Computed values

Calculations on the homogeneous gas reaction in which MoO2Br2 and AlCl3 swap ligands to yield MoO2BrCl and AlBrCl2 with collision-limit rate theory on CCSD(T)//ωB97X-D3(BJ) (remark: not checked against measurements; no saddle was found, and the real rate may be far lower) yield a log10 of an upper limit on the rate constant (cm³ molecule⁻¹ s⁻¹) at 100 °C in the high-pressure limit of -10.2, a log10 of an upper limit on the rate constant (cm³ molecule⁻¹ s⁻¹) at 200 °C in the high-pressure limit of -9.9, a log10 of an upper limit on the rate constant (cm³ molecule⁻¹ s⁻¹) at 300 °C in the high-pressure limit of -9.8 and a log10 of an upper limit on the rate constant (cm³ molecule⁻¹ s⁻¹) at 400 °C in the high-pressure limit of -9.7.
Calculations on the ligand redistribution TiF$_{4}$(g) + Al(CH$_{3}$)$_{2}$Cl(g) → TiClF$_{3}$(g) + Al(CH$_{3}$)$_{2}$F(g) with collision-limit rate theory on PBE0-D3(BJ)//ωB97X-D3(BJ) (remark: not checked against measurements; no saddle was found, and the real rate may be far lower) yield a log10 of an upper limit on the rate constant (cm³ molecule⁻¹ s⁻¹) at 100 °C in the high-pressure limit of -9.9, a log10 of an upper limit on the rate constant (cm³ molecule⁻¹ s⁻¹) at 200 °C in the high-pressure limit of -9.8, a log10 of an upper limit on the rate constant (cm³ molecule⁻¹ s⁻¹) at 300 °C in the high-pressure limit of -9.7 and a log10 of an upper limit on the rate constant (cm³ molecule⁻¹ s⁻¹) at 400 °C in the high-pressure limit of -9.6.
With collision theory for hard spheres 5 Å across, we obtain for the insertion channel of the gas-phase SiH$_{2}$ + CuI reaction leading to Cu(SiH$_{2}$I) (remark: not checked against measurements; no saddle was found, and the real rate may be far lower; may be far slower at low pressure) a log10 of an upper limit on the rate constant (cm³ molecule⁻¹ s⁻¹) at 100 °C in the high-pressure limit of -9.4, a log10 of an upper limit on the rate constant (cm³ molecule⁻¹ s⁻¹) at 200 °C in the high-pressure limit of -9.3, a log10 of an upper limit on the rate constant (cm³ molecule⁻¹ s⁻¹) at 300 °C in the high-pressure limit of -9.3 and a log10 of an upper limit on the rate constant (cm³ molecule⁻¹ s⁻¹) at 400 °C in the high-pressure limit of -9.2.
With collision theory for hard spheres 5 Å across, we obtain for the gas-phase oxidative addition IrH(CO)3 + SiH2Cl2 → IrH2(SiHCl2)(CO)3 (remark: not checked against measurements; no saddle was found, and the real rate may be far lower; may be far slower at low pressure) a log10 of an upper limit on the rate constant (cm³ molecule⁻¹ s⁻¹) at 100 °C in the high-pressure limit of -9.6, a log10 of an upper limit on the rate constant (cm³ molecule⁻¹ s⁻¹) at 200 °C in the high-pressure limit of -9.5, a log10 of an upper limit on the rate constant (cm³ molecule⁻¹ s⁻¹) at 300 °C in the high-pressure limit of -9.5 and a log10 of an upper limit on the rate constant (cm³ molecule⁻¹ s⁻¹) at 400 °C in the high-pressure limit of -9.5.
Calculations on the gas-phase ligand exchange Al(N(CH3)2)3 + AlH3 → AlH(N(CH3)2)2 + AlH2(N(CH3)2) with collision theory for hard spheres 5 Å across (remark: not checked against measurements; no saddle was found, and the real rate may be far lower; the pair may be trapped as a complex) yield a log10 of an upper limit on the rate constant (cm³ molecule⁻¹ s⁻¹) at 100 °C in the high-pressure limit of -9.4, a log10 of an upper limit on the rate constant (cm³ molecule⁻¹ s⁻¹) at 200 °C in the high-pressure limit of -9.3, a log10 of an upper limit on the rate constant (cm³ molecule⁻¹ s⁻¹) at 300 °C in the high-pressure limit of -9.3 and a log10 of an upper limit on the rate constant (cm³ molecule⁻¹ s⁻¹) at 400 °C in the high-pressure limit of -9.2.
Calculations on the gas-phase conversion of ScCl3 to Sc(OOH)Cl2 via protonolysis by H2O2 with release of HCl with collision-limit rate theory on PW6B95-D3(BJ)//ωB97X-D3(BJ) (remark: the same calculation in ωB97M-V missed its lab check on rates; no saddle was found, and the real rate may be far lower) yield a log10 of an upper limit on the rate constant (cm³ molecule⁻¹ s⁻¹) at 100 °C in the high-pressure limit of -9.4, a log10 of an upper limit on the rate constant (cm³ molecule⁻¹ s⁻¹) at 200 °C in the high-pressure limit of -9.4, a log10 of an upper limit on the rate constant (cm³ molecule⁻¹ s⁻¹) at 300 °C in the high-pressure limit of -9.3 and a log10 of an upper limit on the rate constant (cm³ molecule⁻¹ s⁻¹) at 400 °C in the high-pressure limit of -9.3.
Calculations on the ligand redistribution ScCl$_{3}$(g) + BH$_{3}$(g) → ScHCl$_{2}$(g) + BH$_{2}$Cl(g) with collision-limit rate theory on CCSD(T)//ωB97X-D3(BJ) (remark: not checked against measurements; no saddle was found, and the real rate may be far lower) yield a log10 of an upper limit on the rate constant (cm³ molecule⁻¹ s⁻¹) at 100 °C in the high-pressure limit of -25.8, a log10 of an upper limit on the rate constant (cm³ molecule⁻¹ s⁻¹) at 200 °C in the high-pressure limit of -21.9, a log10 of an upper limit on the rate constant (cm³ molecule⁻¹ s⁻¹) at 300 °C in the high-pressure limit of -19.4 and a log10 of an upper limit on the rate constant (cm³ molecule⁻¹ s⁻¹) at 400 °C in the high-pressure limit of -17.6.
Calculations on the homogeneous gas reaction in which TiF4 and AlCl3 swap ligands to yield TiClF3 and AlCl2F with collision-limit rate theory on PW6B95-D3(BJ)//ωB97X-D3(BJ) (remark: not checked against measurements; no saddle was found, and the real rate may be far lower) yield a log10 of an upper limit on the rate constant (cm³ molecule⁻¹ s⁻¹) at 100 °C in the high-pressure limit of -9.6, a log10 of an upper limit on the rate constant (cm³ molecule⁻¹ s⁻¹) at 200 °C in the high-pressure limit of -9.6, a log10 of an upper limit on the rate constant (cm³ molecule⁻¹ s⁻¹) at 300 °C in the high-pressure limit of -9.5 and a log10 of an upper limit on the rate constant (cm³ molecule⁻¹ s⁻¹) at 400 °C in the high-pressure limit of -9.5.